DFT results

Calculations on K2NiO3 (Cmcm) with r²SCAN+U yield an incompressibility of 63 GPa. Calculations on PtSnO4 (Pmn21) with DFT (r2SCAN) yield an incompressibility of 212 GPa. With DFT (r2SCAN), we obtain for GaNi8Fe7 (I4/mmm, no. 139) an incompressibility of 190 GPa. With DFT (r2SCAN), we obtain for AgGaSi2As4 (I-4) an incompressibility of 74 GPa. Calculations on Li3Ti2V3FeCo4Ge5 (Imm2) with r²SCAN+rVV10 yield an incompressibility of 173 GPa. With r²SCAN+rVV10, we obtain for SrSe3 (Pca21) an incompressibility of 33 GPa. Calculations on Ca3Mg6Si5 (P63/m) with DFT (r2SCAN) yield an incompressibility of 56 GPa. Calculations on Nb2TcSe (P4/nmm) with DFT (r2SCAN) yield an incompressibility of 74 GPa.